Calculated properties

According to HSE06 ΔSCF on r2SCAN geometries, the oxygen–tellurium complex (O_i–Te_Si) in elemental silicon-I (charge 0, atom: Te with 4 Si at 2.60 to 2.69 Å and 1 O at 3.05 Å, part of the defect) (remark: such values missed their lab check, which had only other elements; one k-point can split like atoms by about 0.3 eV; less sure, as charge may have moved towards the hole) has a Te 3d binding energy minus that of tellurium substituting for silicon in charge state +2 of -1.39 eV.